Computed values

Compound & Case & Functional & Remark & Oxygen-17 quadrupolar coupling C_Q [MHz] & EFG tensor asymmetry \\
\hline
non-crystalline InGaZnO4 & O atom (bonded to 3 In and 1 Ga; 2.65 Å from the defect) at an O vacancy holding one H (charge +1; as H on metal; the missing O was bonded to 2 In and 1 Zn; nearest metals In at 2.0 Å, In at 2.2 Å, Zn at 2.6 Å, Ga at 3.4 Å and Ga at 3.6 Å) & r2SCAN & such values missed their lab check; a learned potential made the glass; includes a lasting rearrangement of the glass & -1.99 & 0.86 \\